Relaxed structures from a DFT study of the aqueous equilibrium [MoO(OH)3(H2O)] + NO3⁻ + H⁺ ⇌ [MoO(NO3)(OH)2(H2O)2]; ligand, in any protonation state: nitrate

They can include metastable forms and fragments. Learned potentials proposed many of the starting structures.

A dissolved species (6 H, 1 Mo, 1 N and 8 O atoms, doublet), relaxed in B3LYP-D4 in a continuum of water:
16
pbc="F F F"
Mo 0.745 0.09 0.643
O -1.386 -0.153 1.039
N -2.461 0.387 0.578
O -2.446 0.936 -0.534
O -3.474 0.317 1.266
O 0.453 1.977 0.528
O 0.816 -2.045 0.132
O 1.063 -0.209 2.269
O 2.467 0.173 -0.186
O -0.081 0.089 -1.53
H 1.186 2.551 0.247
H 1.406 -2.308 -0.597
H -0.034 -2.492 -0.028
H 2.867 1.043 -0.358
H -1.009 0.412 -1.485
H -0.113 -0.768 -1.985

A dissolved species (4 H, 1 Mo, 1 N and 7 O atoms, doublet), relaxed in B3LYP-D4 in a continuum of water:
13
pbc="F F F"
Mo 0.107 -0.075 0.749
O -1.12 0.151 -1.246
N -1.411 -1.083 -1.269
O -0.914 -1.744 -0.288
O -2.09 -1.6 -2.122
O 0.54 1.772 0.996
O 1.029 -1.048 1.759
O 1.629 -0.144 -0.849
O -1.543 0.223 1.672
H -1.604 1.02 2.227
H 2.543 0.039 -0.566
H 1.359 2.083 0.573
H 1.475 0.406 -1.637

A dissolved species (6 H, 1 Mo, 1 N and 8 O atoms, doublet), relaxed in B3LYP-D4 in a continuum of water:
16
pbc="F F F"
Mo 0.545 0.11 0.539
O -1.566 -0.129 0.248
N -2.522 0.452 0.917
O -3.67 0.262 0.52
O -2.244 1.137 1.896
O 0.324 2.006 0.39
O 0.687 -2.039 0.062
O 0.567 -0.202 2.191
O 2.383 0.183 -0.01
O 0.151 0.068 -1.784
H 1.111 2.566 0.277
H 1.424 -2.306 -0.515
H -0.111 -2.459 -0.303
H 2.836 1.041 -0.058
H -0.718 -0.269 -2.057
H 0.802 -0.421 -2.312

A dissolved species with 12 outer waters (30 H, 1 Mo, 1 N and 20 O atoms, doublet), relaxed in B3LYP-D4 in a continuum of water:
52
pbc="F F F"
Mo 0.118 -1.164 1.173
O -1.973 -0.917 1.433
N -2.576 -0.159 2.298
O -3.784 0.022 2.122
O -1.949 0.318 3.234
O 0.333 0.731 1.15
O -0.494 -3.102 0.498
O 0.507 -1.649 2.737
O 1.854 -1.396 0.243
O -0.654 -0.759 -1.016
H 1.06 1.142 0.602
H 0.172 -3.533 -0.109
H -1.403 -3.165 0.065
H 2.092 -0.679 -0.368
H -0.981 -1.532 -1.502
H 0.014 -0.304 -1.625
O 2.099 1.902 -0.463
H 2.988 2.047 -0.056
H 1.64 2.767 -0.585
O 1.626 -3.849 -0.928
H 1.914 -2.949 -0.638
H 1.53 -3.79 -1.891
O 3.928 -0.592 1.888
H 3.219 -0.988 1.325
H 4.609 -1.276 1.978
O -4.43 -0.922 -0.506
H -4.336 -0.643 0.429
H -5.379 -1.06 -0.641
O 0.271 3.918 -0.942
H -0.38 3.589 -0.278
H -0.082 3.556 -1.782
O -1.573 2.671 0.767
H -0.922 1.974 1.017
H -2.098 2.229 0.064
O -0.968 2.487 -3.075
H -1.308 2.782 -3.933
H -1.728 2.074 -2.605
O -2.865 -3.232 -0.654
H -2.792 -3.455 -1.594
H -3.414 -2.411 -0.624
O 0.985 0.56 -2.571
H 0.355 1.247 -2.887
H 1.532 1.026 -1.895
O 4.501 1.894 0.834
H 5.282 1.847 0.263
H 4.395 0.983 1.203
O -2.645 1.135 -1.325
H -1.944 0.459 -1.174
H -3.469 0.622 -1.208
O 2.449 0.082 4.176
H 3.039 -0.129 3.419
H 1.638 -0.407 3.958

A dissolved species with 12 outer waters (30 H, 1 Mo, 1 N and 20 O atoms, doublet), relaxed in B3LYP-D4 in a continuum of water:
52
pbc="F F F"
Mo -0.398 1.433 1.239
O -2.477 0.938 1.065
N -3.45 1.649 0.592
O -4.307 1.05 -0.068
O -3.503 2.85 0.831
O -0.571 2.815 -0.112
O -0.203 -0.488 2.185
O -0.582 2.292 2.677
O 1.508 1.337 0.956
O -0.584 0.027 -0.578
H 0.129 3.519 -0.083
H 0.591 -1.028 1.898
H -0.997 -1.114 2.113
H 1.871 1.57 0.069
H -1.372 -0.569 -0.636
H 0.213 -0.495 -0.836
O 1.799 -1.143 -1.231
H 1.903 -1.713 -2.007
H 2.195 -0.27 -1.469
O 0.128 2.464 -2.696
H -0.458 1.932 -3.255
H -0.288 2.497 -1.795
O 1.917 -1.917 1.406
H 2.607 -1.34 1.813
H 1.955 -1.716 0.441
O 1.326 4.932 -2.902
H 0.883 4.055 -2.992
H 2.189 4.824 -3.33
O 1.328 4.785 -0.148
H 2.173 4.424 0.16
H 1.434 4.89 -1.126
O 1.508 -4.537 2.028
H 1.956 -4.739 2.863
H 1.728 -3.591 1.835
O 2.441 1.473 -1.637
H 1.677 1.829 -2.153
H 3.234 1.91 -1.98
O 3.478 0.133 2.357
H 2.764 0.659 1.912
H 3.37 0.309 3.304
O -2.212 -2.143 1.947
H -1.871 -3.068 2.011
H -2.491 -2.02 1.011
O -2.864 -1.448 -0.655
H -3.126 -1.997 -1.432
H -3.521 -0.731 -0.575
O -3.556 -2.987 -2.826
H -3.643 -3.929 -2.609
H -2.883 -2.959 -3.524
O -1.215 -4.687 2.237
H -1.508 -5.301 1.547
H -0.227 -4.663 2.158

A dissolved species with 12 outer waters (28 H, 1 Mo, 1 N and 19 O atoms, doublet), relaxed in B3LYP-D4 in a continuum of water:
49
pbc="F F F"
Mo -0.608 -1.071 1.44
O -1.431 -1.145 -0.793
N -1.692 -2.382 -0.716
O -1.417 -2.897 0.421
O -2.159 -3.025 -1.628
O -0.03 0.743 1.699
O -0.121 -1.977 2.765
O 1.102 -1.362 0.22
O -2.416 -0.519 1.791
H -2.643 0.392 2.117
H 1.969 -1.389 0.752
H 0.943 0.934 1.65
H 1.226 -0.681 -0.517
O -4.603 -1.632 0.639
H -5.385 -1.273 1.084
H -3.831 -1.188 1.075
O -1.772 0.446 -3.183
H -1.865 -0.192 -2.451
H -1.379 1.23 -2.738
O -1.279 2.924 0.809
H -0.778 2.144 1.175
H -0.828 3.708 1.159
O -4.012 -4.277 1.258
H -3.056 -4.259 1.095
H -4.29 -3.354 1.049
O -0.429 2.421 -1.746
H -0.138 3.243 -2.168
H -0.776 2.681 -0.855
O 3.771 1.37 -0.747
H 4.09 2.145 -1.233
H 2.96 1.054 -1.226
O 1.446 0.408 -1.689
H 0.792 1.149 -1.646
H 1.279 -0.018 -2.566
O 0.592 -0.697 -4.042
H -0.295 -0.29 -3.88
H 0.916 -0.288 -4.859
O 5.199 -0.945 -0.303
H 4.812 -0.065 -0.527
H 6.092 -0.757 0.022
O -3.27 1.973 2.492
H -3.056 2.239 3.399
H -2.646 2.48 1.923
O 2.625 1.367 1.74
H 2.856 2.114 2.312
H 3.072 1.531 0.873
O 3.276 -1.329 1.638
H 4.029 -1.29 0.999
H 3.16 -0.395 1.918

A dissolved species with 12 outer waters (28 H, 1 Mo, 1 N and 19 O atoms, doublet), relaxed in B3LYP-D4 in a continuum of water:
49
pbc="F F F"
Mo -0.2 -1.533 1.342
O -1.268 -1.409 -0.791
N -1.449 -2.662 -0.834
O -1.021 -3.282 0.196
O -1.981 -3.229 -1.763
O 0.259 0.295 1.701
O 0.509 -2.476 2.54
O 1.318 -1.596 -0.121
O -2.005 -1.185 1.901
H -2.414 -0.273 1.828
H 2.267 -1.803 0.181
H 1.21 0.557 1.581
H 1.379 -0.805 -0.748
O 1.566 0.435 -1.759
H 1.009 1.207 -1.493
H 1.226 0.19 -2.655
O 4.056 0.498 -0.668
H 3.244 0.531 -1.232
H 4.736 1.013 -1.127
O 2.846 1.117 1.695
H 2.958 2.039 1.97
H 3.364 1.009 0.859
O -1.91 0.725 -2.51
H -1.74 -0.093 -2.001
H -1.345 1.402 -2.066
O 3.794 -2.002 0.551
H 3.756 -1.797 1.515
H 4.115 -1.174 0.13
O -0.194 2.489 -1.237
H -0.466 2.668 -0.301
H -0.018 3.353 -1.639
O 3.27 -1.202 3.164
H 3.113 -0.309 2.782
H 2.386 -1.605 3.203
O -4.262 1.028 -1.025
H -3.478 0.991 -1.622
H -4.738 1.832 -1.282
O -0.974 2.629 1.361
H -0.504 1.785 1.6
H -0.654 3.304 1.979
O 0.255 -0.144 -4.11
H -0.585 0.201 -3.73
H 0.453 0.439 -4.859
O -4.095 -2.763 1.051
H -3.354 -2.202 1.384
H -4.896 -2.273 1.286
O -3.298 1.148 1.577
H -2.582 1.819 1.537
H -3.66 1.113 0.659
